DFT results

Formula & Symmetry & Functional & Result \\
\hline
Sc5PdIn4 & P4/mmm, #123 & DFT (r2SCAN) & number of electrons in occupied 3d states per Sc atom 1.8; occupied Sc 3d band center relative to the Fermi level -1.70 eV; number of electrons in occupied 4d states per Pd atom 9.3; occupied Pd 4d band center relative to the Fermi level -3.84 eV; number of electrons in occupied 5s states per In atom 1.2; occupied In 5s band center relative to the Fermi level -5.91 eV \\
AuSc3N2 & P6_3/mmc, #194 & DFT (r2SCAN) & avg. Bader vol. (Au) 27.5 Å^3; avg. Bader vol. (Sc) 9.7 Å^3; avg. Bader vol. (N) 14.4 Å^3 \\
BaZn4Ge3 & P4/mmm, #123 & DFT (r2SCAN) & avg. Bader vol. (Ba) 25.0 Å^3; avg. Bader vol. (Zn) 16.4 Å^3; avg. Bader vol. (Ge) 23.2 Å^3 \\
KCdCrCl6 & P-31c & r2SCAN+U+rVV10 & density-of-states mass of conduction electrons 20 m_0; conduction-band effective DOS at 300 K 2.2e+21 cm^-3; E(next same-spin CB) − E(lowest CB) 0.00 eV; hole mass 11 m_0; effective hole mass for density of states calculations 7.8 m_0; valence band effective density of states N_v at 300 K 5.4e+20 cm^-3 \\